Simulation summary

ScIn₂Se₄ (space group Imma, orthorhombic) / SevenNet-l3i5 (machine-learned potential) / lowest optical phonon at the zone centre (negative if imaginary): 29.73 cm⁻¹
Cd2NiO3 (space group P-3m1) / DFT-PBEsol / formation energy: -0.87 eV/atom
LaIr₂Sn₂ (space group I4/mmm, tetragonal) / SevenNet-l3i5 (machine-learned potential) (remark: doubtful: it relaxed to a cell whose proportions differ from the given one's by over 8%; without LO-TO splitting) / highest zone-center phonon: 199 cm-1
Ba2GaNbO6 (space group P4/mmm) / DFT-r2SCAN / calculated smallest direct gap: 1.513 eV
CuGe (space group P2₁3, cubic) / DFT-HSE06 / density of states within about 0.2 eV of the Fermi level: 0.240 states/eV per atom
MgLa₂SiSe₆ (space group R-3, rhombohedral) / DFT-r2SCAN / formation energy: -1.45 eV/atom
ordered PdSe₀.₅S₁.₅ (space group P2₁, monoclinic) / rVV10 / bulk modulus: 46 GPa
Ti₃Cu₂Al (space group P4/mmm, tetragonal) / DFT-PBEsol / elastic constant C33: 190.5 GPa / elastic constant C44: 95.93 GPa / Poisson's ratio (Hill average): 0.319 / longitudinal speed of sound in a polycrystal: 6.023 km/s / transverse speed of sound in a polycrystal: 3.106 km/s / elastic Debye temperature: 425.4 K